DFT results

compound & system & method & remark & length of the breaking Ru-F bond in the transition state [Å] & absolute value of the transition-state imaginary frequency, frozen slab [cm-1] & total net Bader charge of the adsorbed species in the TS geometry [e] & ΔZPE‡ (forward) [eV] \\
\hline
the reaction RuOF4* → RuOF3* + F* on Ru(0001) precovered with 7.9 NH per nm² & 1.02 nm² cell & rev-vdW-DF2 & the barrier may be too high, as the path starts above the reactants' lowest state; the layer rearranges into a higher form than its reference, and a lower one may exist & 2.44 & 61 & -1.85 & -0.03 \\